{"compound": "ZrTiGe₂", "space_group": "Pmma, orthorhombic", "system": "+1% biaxial strain in the (001) plane", "method": "PBEsol", "lattice constant a [Å]": 7.665, "lattice constant b [Å]": 3.859, "lattice constant c [Å]": 4.663, "density [g/cm³]": 6.847, "mean distance to the nearest neighbour [Å]": 2.721, "shortest distance from Ti to its first shell of neighbours [Å]": 2.721}
{"compound": "Ga₂TeSe", "space_group": "P3m1, trigonal", "method": "PBE+D3(BJ)", "mean electron effective mass [electron masses]": 0.08}
{"compound": "YFe₃", "space_group": "R-3m, rhombohedral", "system": "+0.75% uniaxial strain along [0001]", "method": "r2SCAN", "lattice constant a [Å]": 5.183, "lattice constant c [Å]": 24.55, "density [g/cm³]": 6.711, "mean distance to the nearest neighbour [Å]": 2.608, "shortest distance from Y to its first shell of neighbours [Å]": 2.993, "longest distance from Y to its first shell of neighbours [Å]": 3.488, "experiment": "unstrained YFe3 (PuNi3 type, R-3m): a = 5.133, c = 24.6 Å"}
{"compound": "BaAl2ZrO6", "space_group": "P21/m", "system": "at 3 GPa", "method": "PBEsol", "hole mass (harmonic mean over directions) [m_e]": 1.386}